Computed values

compound & symmetry & method & result \\
\hline
Au2Fe & I4/mmm & DFT-r2SCAN & density of states at the Fermi level 0.57 per eV per atom \\
CeO4U & R-3m & r2SCAN+U & electron DOS mass mde 5.0 m_e; CB effective density of states at 300 K 2.8e+20 cm^-3; energy separation to the next conduction band of the same spin 0.05 eV; effective mass (holes) 5.9 m_e; valence-band density-of-states effective mass 11 m_e; effective density of states for holes at T = 300 K 9.1e+20 cm^-3 \\
N4ScTi3 & Cmmm & DFT-r2SCAN & K0 274 GPa \\
As2Ni2O8Ra & R-3 & r2SCAN+U shifted to the HSE06 gap & n(E ⊥ c) at 589 nm 1.86; index of refraction along c at a wavelength of 589 nm 1.84 \\
KNiGa2(PO4)3·2H2O & C2/c & r2SCAN+U shifted to the HSE06 gap & direct optical absorption onset E_onset at 1 μm⁻¹ 6.05 eV; calculated onset–gap separation (E_onset − E_gap) 0.08 eV; direct optical absorption onset E_onset at 10 μm⁻¹ 7.62 eV; direct absorption coefficient at 589 nm 0.00 per μm; maximum theoretical PV efficiency for a 0.5-micrometer-thick absorber (direct absorption only) 0.0 % \\
jeppeite (potassium hexatitanate) & C2/m & DFT-r2SCAN & mean Bader basin volume V_Bader of K 18.6 Å^3; mean Bader basin volume V_Bader of Ti 7.0 Å^3; mean Bader basin volume V_Bader of O 14.1 Å^3 \\
Mo3Nb4Ti4 & C2/m & DFT-r2SCAN & Ti 3d partial density of states at the Fermi level per eV per Ti atom 1.34; Nb 4d partial density of states at the Fermi level per eV per Nb atom 0.94; Mo 4d partial density of states at the Fermi level per eV per Mo atom 0.60 \\
Ga2In8Sn & C2/m & DFT-r2SCAN & calculated band gap with SOC 0.00 eV \\